{"formula": "SrZrTeO₆", "sg": "P312", "xc": "HSE06", "volume per atom [Å3/atom]": 14.9}
{"formula": "TcAlSi", "sg": "P4/nmm", "case": "temperature: 300, grain: 20", "xc": "r2SCAN", "phonon thermal conductivity along the c axis at 300 K from r2SCAN Boltzmann transport calculations [W/(m·K)]": 20.84}
{"formula": "CdSb₂", "sg": "I4₁22", "case": "temperature: 600, bands: hse06, doping: 19", "xc": "r²SCAN's bands fitted to HSE06's (with spin-orbit coupling)", "HSE06+SOC band gap of the bands used (negative for band overlap) [eV]": 0.34}
{"formula": "Mg₃Sb₂Se₆", "sg": "C2/m", "xc": "HSE06", "calculated smallest direct gap [eV]": 1.22, "calculated band gap in the presence of spin-orbit coupling [eV]": 0.95}
{"formula": "CdAsP", "sg": "I2₁2₁2₁", "case": "temperature: 600, bands: hse06, carriers: holes, doping: 19", "xc": "r²SCAN's bands fitted to HSE06's (with spin-orbit coupling)", "HSE06 band gap of the underlying bands, including spin–orbit coupling [eV]": 1.16}
{"formula": "Zr₂CH₂", "sg": "P3̄m1", "case": "spin-orbit: if heavy", "xc": "phonons alone in r²SCAN, at 300 K", "phonon-limited electrical resistivity at 300 K [micro-ohm cm]": 8.04, "r2SCAN electron mean free path at 300 K, including any spin-orbit correction [nm]": 26.6}
{"formula": "Ba₂MgTaO₆", "sg": "Fm3̄m", "xc": "r²SCAN+rVV10", "net spin moment [μ_B/atom]": 0.10}
{"formula": "Cu3TiTa3O11", "sg": "C2", "xc": "r²SCAN+U", "calculated smallest direct gap [eV]": 2.16}
{"formula": "gallium phosphide", "case": "temperature: 300", "xc": "r²SCAN+rVV10", "LTC in the direction of easiest heat flow at 300 K from the phonon Boltzmann equation at the r2SCAN level [W/(m·K)]": 107.25, "direction-averaged phonon thermal conductivity of the isotopically pure crystal at 300 K from the Boltzmann transport equation with r2SCAN [W/(m·K)]": 119.78, "four-phonon (4ph) share of scattering among the phonons responsible for heat transport at 300 K from the Peierls–Boltzmann equation in r2SCAN [%]": 16.0, "MFP below which phonons contribute 50% of κ_lat at 300 K (r²SCAN, BTE) [nm]": 730.9, "lattice thermal conductivity along the a axis at 300 K from the Boltzmann transport equation with r2SCAN [W/(m·K)]": 107.25, "BTE-calculated b-direction phonon thermal conductivity κph at 300 K in r2SCAN [W/(m·K)]": 107.25, "experiment": "thermal conductivity = 0.8 W/(cm K)"}
{"formula": "stannite Cu2CdGeSe4", "sg": "I-42m", "xc": "HSE06", "volume per atom [Å3/atom]": 23.4}
{"formula": "chromium niobate", "sg": "P2/c", "xc": "PBEsol+U, of the electrons alone, at long wavelengths", "refractive index n": 2.595, "birefringence Δn": 0.118}
{"formula": "paracostibite cobalt antimony sulfide", "case": "temperature: 300", "xc": "derived from AMSET without the carriers' screening of phonons (r²SCAN's bands fitted to HSE06's, with spin-orbit coupling), and from the phonons' Boltzmann equation (r²SCAN)", "peak n-type ZT at 900 K with the lattice thermal conductivity scaled from 300 K": 0.8}